W(110) with a 0.5 ML p(2×1) O overlayer in threefold hollow sites, reaction SiH3(NiPr2) → SiH3* + NiPr2* (dissociative adsorption), in-plane supercell area 1.13 nm² / transition-state theory on rev-vdW-DF2//r²SCAN+rVV10 (remark: r2SCAN+rVV10 missed its lab check on barriers; a barrierless path may exist) / lg(k/s⁻¹), adsorbed state → TS, at 100 °C: -8.3 / lg(k/s⁻¹), adsorbed state → TS, at 200 °C: -3.8 / lg(k/s⁻¹), adsorbed state → TS, at 300 °C: -0.9 / lg(k/s⁻¹), adsorbed state → TS, at 400 °C: 1.2
(001)-(2×1) surface of Ge, clean away from the reaction site, reaction Ga(CH3)2* → GaCH3* + CH3* (decomposition of an adsorbed fragment; the group's CH3 moves to a surface Ge atom that is three or more bonds from its site, and its Ga atom bonds to a surface Ge atom that is two bonds from its site) at the two atoms of one dimer (Ge-Ga(CH3)2 and Ge-CH3), in-plane supercell area 2.56 nm² / transition-state theory on RPBE//r²SCAN+rVV10 (remark: r2SCAN+rVV10 missed its lab check on barriers; may be too high, as neighbouring dimers tilt alike at a saddle) / log10 of the rate coefficient for crossing the barrier, in s⁻¹, at 300 °C: 7.0 / log10 of the rate coefficient for crossing the barrier, in s⁻¹, at 400 °C: 7.8 / log10 of the rate coefficient for crossing the barrier, in s⁻¹, at 500 °C: 8.3